Simulation summary

orthorhombic ordered CsSnBrCl1.5I0.5 (space group Amm2) / SevenNet-l3i5 (machine-learned potential) (remark: doubtful: the cell and its end members may not have kept one structure) / energy of mixing from Cs2Sn2Cl5I and Cs2Sn2Br5I in the Amm2 structure -2.980 meV/atom